| Formula | Symmetry | Case | Functional | Magnetic moment per atom [μB/atom] | experimental value |
|---|---|---|---|---|---|
| FeInO3 | P63/mmc | +5.4% shear strain between [0001] and [11-20] | SCAN | 0.96 | - |
| FeCr3C4 | Pmmm | - | DFT (PBE) | 0.67 | - |
| Rb2MnF4 | I4/mmm | - | DFT (PBE) | 0.00 | - |
| L12 FePd3 | - | - | DFT (PBE) | 1.08 | saturation moment per atom 1.06 μB (Cu3Au type, 300 K) |
| CuNi | R-3m | on the lattice of IrCu | DFT (PBE) | 0.15 | - |
| CoFe2Ni | Cm | at 5 GPa | DFT-LDA | 1.80 | - |
| Se3Te5V2W2 | P3m1 | spins ferromagnetic | DFT-LDA | 0.12 | - |
| Cu6MnV2F18 | P-3m1 | - | PBE+U | 0.18 | - |